HSE06 gives amorphous Al45Si42La13 oxynitride with 33% N (remark: a learned potential made the glass) a calculated gap with tail states of 4.286 eV.
HSE06 predicts that amorphous Si55Al45 oxynitride with 28% N (remark: a learned potential made the glass) has a calculated gap with tail states of 4.628 eV.